Task: estimate the GGA-PBEsol result for ordered Al$_{0.4}$Ga$_{0.6}$N (space group R3m, rhombohedral).
Answer: enthalpy of formation -0.92 eV atom⁻¹

Q: What does GGA-PBE give for ordered In$_{0.5}$GaAl$_{0.5}$O$_3$ (space group R3, rhombohedral)?
A: The enthalpy of formation is -1.97 eV atom⁻¹.

Task: estimate the GGA-PBEsol result for Cd$_2$O$_4$SnZn (space group Pmm2, orthorhombic) (remark: doubtful: it includes the strain energy of another functional's geometry).
Answer: enthalpy of formation -1.17 eV atom⁻¹

Task: estimate the PET-OMat-S (machine-learned potential) result for Co$_8$FeNi (space group P3m1, trigonal).
Answer: enthalpy of formation 0.01 eV atom⁻¹

Task: estimate the LDA result for Ge$_5$PbSi$_3$Sn (space group P1, triclinic).
Answer: enthalpy of formation 0.08 eV atom⁻¹

Task: estimate the r²SCAN result for Al$_6$GaO$_{12}$Y (space group P1, triclinic).
Answer: enthalpy of formation -3.14 eV atom⁻¹

Task: estimate the PET-OMat-S (machine-learned potential) result for AgAl$_2$Ni (space group P-6m2, hexagonal).
Answer: enthalpy of formation -0.26 eV atom⁻¹

Q: What does LDA give for ordered W$_{0.5}$Mo$_{0.5}$O$_3$ (space group Pmm2, orthorhombic)?
A: The enthalpy of formation is -2.37 eV atom⁻¹.

Q: What does optB88-vdW give for ordered WSe$_{0.5}$Te$_{1.5}$ (space group P3m1, trigonal) (remark: doubtful: it includes the strain energy of another functional's geometry)?
A: The enthalpy of formation is -0.14 eV atom⁻¹.

Experiment gives TaC (cubic, Fm-3m) a formation enthalpy of -142.7 kJ/mol (298 K).
Task: estimate the r²SCAN result for tantalum carbide (TaC) (space group P6$_3$mc, hexagonal).
Answer: enthalpy of formation -0.23 eV atom⁻¹

Q: What does r²SCAN give for PbSi3C2Ge2 (space group Cmm2)?
A: The enthalpy of formation is 0.45 eV atom⁻¹.

Q: What does r²SCAN give for a nanosheet of S$_4$Se$_2$Ta$_3$ (remark: doubtful: it includes the strain energy of another functional's geometry)?
A: The enthalpy of formation is -1.12 eV atom⁻¹.

Task: estimate the r²SCAN result for AlAs$_6$Ga$_5$ (space group R3, rhombohedral).
Answer: enthalpy of formation -0.48 eV atom⁻¹

Task: estimate the r²SCAN result for ScAl3N4 (space group P3m1) (remark: doubtful: it includes the strain energy of another functional's geometry).
Answer: enthalpy of formation -1.66 eV atom⁻¹

Q: What does PBE+U give for Gd$_2$Ni$_7$P$_4$ (space group Pmn2$_1$, orthorhombic)?
A: The enthalpy of formation is -0.87 eV atom⁻¹.

Q: What does GGA-PBE give for As$_2$BaPd$_2$ (space group C2/m, monoclinic)?
A: The enthalpy of formation is -0.74 eV atom⁻¹.

Task: estimate the GGA-PBEsol result for LuO$_3$Sc (space group P3m1, trigonal).
Answer: enthalpy of formation -3.65 eV atom⁻¹

Q: What does GGA-PBEsol give for Nb$_3$O$_8$V (space group C2/m, monoclinic)?
A: The enthalpy of formation is -2.63 eV atom⁻¹.

Task: estimate the BLYP result for ordered CsBr$_{0.5}$I$_{0.5}$ (space group P4/mmm, tetragonal).
Answer: enthalpy of formation -2.02 eV atom⁻¹

Q: What does PET-OMat-S (machine-learned potential) give for Ge$_2$Sc$_2$Te$_5$ (space group P3m1, trigonal) (remark: doubtful: it includes the strain energy of another functional's geometry)?
A: The enthalpy of formation is -0.67 eV atom⁻¹.

Task: estimate the WC result for L12 Fe$_3$Pt (remark: doubtful: it includes the strain energy of another functional's geometry).
Answer: enthalpy of formation -0.04 eV atom⁻¹

Task: estimate the MACE-MPA-0 (machine-learned potential) result for In$_4$Ni$_3$Pt (space group R3, rhombohedral).
Answer: enthalpy of formation -0.15 eV atom⁻¹

As measured, CdSe (α, P63mc) has a formation enthalpy of -147.1 kJ/mol (298.15 K, third-law evaluation, Knudsen effusion vapour pressure).
Task: estimate the r2SCAN+D4 result for rock-salt cadmium selenide (starting from the halite prototype).
Answer: enthalpy of formation -0.66 eV atom⁻¹

Q: What does r²SCAN give for Hf$_3$Si$_2$ (space group P4/mbm, tetragonal)?
A: The enthalpy of formation is -0.84 eV atom⁻¹.

Task: estimate the GGA-PBEsol result for bismuth phosphide (BiP) (space group R3m, rhombohedral).
Answer: enthalpy of formation 0.06 eV atom⁻¹

Q: What does LDA give for H2PbCo2As2O10 (space group C2/m) (remark: doubtful: it includes the strain energy of another functional's geometry)?
A: The enthalpy of formation is -1.32 eV atom⁻¹.

Q: What does GGA-PBEsol give for O$_5$WZr (space group I4mm, tetragonal)?
A: The enthalpy of formation is -2.59 eV atom⁻¹.

Q: What does SevenNet-0 (machine-learned potential) give for Ba$_3$SeSi (space group Pm-3m, cubic)?
A: The enthalpy of formation is -0.56 eV atom⁻¹.

Task: estimate the r²SCAN result for InLaNb2O7 (space group I-4m2).
Answer: enthalpy of formation -2.84 eV atom⁻¹

Q: What does optB88-vdW give for ordered WReS$_{1.5}$Se$_{2.5}$ (space group P3m1, trigonal)?
A: The enthalpy of formation is -0.47 eV atom⁻¹.

Q: What does SevenNet-l3i5 (machine-learned potential) give for ordered AlP$_{0.5}$As$_{0.5}$ (space group F-43m, cubic)?
A: The enthalpy of formation is -0.57 eV atom⁻¹.

Task: estimate the PET-OMat-S (machine-learned potential) result for BaCd$_3$Se$_4$ (space group Pm-3m, cubic).
Answer: enthalpy of formation -0.70 eV atom⁻¹